Computed values

| crystal | symmetry | system | method | remark | result |
|---|---|---|---|---|---|
| BaPtGaSnGe | Amm2, orthorhombic | superlattice with a 2 + 2 repeat | DFT-PBEsol | - | energy of formation -0.71 eV/atom |
| Pd<sub>4</sub>Ag<sub>2</sub>AlGa | Pmmm, orthorhombic | superlattice with a 2 + 2 repeat | WC | doubtful: it includes the strain energy of another functional's geometry | energy of formation -0.52 eV/atom |
| Mn<sub>4</sub>Fe<sub>2</sub>Pb<sub>3</sub>Ge<sub>3</sub> | Pmmm, orthorhombic | superlattice with a 1 + 1 repeat | DFT-r2SCAN | - | net moment 1.21 μB/atom |
| LiTaFeSn | F-43m, cubic | - | DFT (LDA) | - | mean electron mass 0.48 m_e |
| AgCu<sub>2</sub>I<sub>2</sub>Br<sub>2</sub> | Cmm2, orthorhombic | superlattice with a 1 + 1 repeat | DFT-PBEsol | doubtful: the average over energy may be far from the value at the Fermi level itself, and can even change the other way | density of states within about 0.4 eV of the Fermi level 0.737 states/eV per atom |
| CuAl2-type AgIn<sub>2</sub> | - | - | DFT-HSE06 | - | density of states within about 0.4 eV of the Fermi level 0.342 states/eV per atom |
| YInCO | P6<sub>3</sub>mc, hexagonal | - | DFT (LDA) | - | computed band gap 1.09 eV |
| YZrCoNiAl | Pmm2, orthorhombic | superlattice with a 2 + 2 repeat | DFT (LDA) | - | density of states within about 0.4 eV of the Fermi level 0.971 states/eV per atom |
| CaMgGeSiN4 | I-4 | 1 + 1 superlattice | DFT-PBEsol | - | mean electron mass 0.30 m_e |
| Ni<sub>4</sub>BC | P-6m2, hexagonal | superlattice with a 1 + 1 repeat | DFT-PBEsol | - | volume 9.0 Å³/atom |
| TaRu | P4/nmm, tetragonal | - | DFT-r2SCAN | - | density of states within about 0.4 eV of the Fermi level 0.805 states/eV per atom |
| NbRuIrCu | Pmmm, orthorhombic | - | DFT-r2SCAN | - | lattice constant a 3.617 Å; lattice constant b 3.922 Å; lattice constant c 4.003 Å; density 13.15 g/cm³; mean distance to the nearest neighbour 2.668 Å; mean distance from Ru to its 12 nearest neighbours 2.723 Å |